DFT results

crystal  symmetry  method  non-SOC r2SCAN band gap [eV]
AcWO4Br  #12  r²SCAN  3.32
Ba3Bi2  #164  r²SCAN  0.43
C8H8N2Na2O14U  #2  r²SCAN  2.08
YBiMoO6  P-31c  r²SCAN  1.19